Calculated properties

## GaAs (space group F-43m), Be on Ga's site at the Ga core of the 90° Shockley partial, Burgers vector 1/6⟨112⟩, line along ⟨110⟩, glide plane (111), core structure: glide set, with the double-period reconstruction, one defect per 16.0 Å of line
r²SCAN results
shortest bond length of Be at the dislocation core in the +1 charge state: 2.19 Å
Löwdin atomic charge of Be at the dislocation core (defect charge state +1): 1.34 e
core-centre distance of the minimum-energy site, charge +1: 3.5 Å
percentage excess in Voronoi volume, in the pristine core, at its preferred site in charge state +1: 3.8 %